Pt3SSe5 (P3m1), P substituting for S, 1 in 4 | PBE+D3(BJ) | substitution energy: 0.2 eV
γ-silicon nitride, substitutional Ge on the Si site (Ge_Si) (6-fold site), substituted fraction x = 1/12 | DFT (PBE) (remark: doubtful) | substitution energy: 2.7 eV
silicon dioxide (P6₃22, No. 182), substitutional Sn on the Si site (Sn_Si), substituted fraction x = 1/12 | PET-OMat-S (machine-learned potential) | substitution energy: 4.7 eV
SrAg₄AsSb (R3m, No. 160), substitutional Te on the As site (Te_As), substituted fraction x = 1/4 | MS2 (remark: doubtful: it includes the strain energy of another functional's geometry) | substitution energy: -0.1 eV